According to UppASD, rocksalt EuS (space group Fm$\bar{3}$m) (low: 30, high: 60, field: 5) has a magnetic entropy change −ΔS$_m$ at 5 T averaged from 30 to 60 K of 19.1 J/(kg K), a peak magnetocaloric entropy change per unit mass in an applied field of 5 T of 24.9 J/(kg K) and a T$_C$ (Monte Carlo) of 41 K. In experiments on it, the Curie temperature is 16.2 K (heat capacity peak).
At the r2SCAN meta-GGA level, AlN shows a calculated smallest direct band-gap energy E$_g$,dir of 4.88 eV. In the lab, AlN (P63mc) shows a band gap of 6.28 eV (wurtzite, 300 K).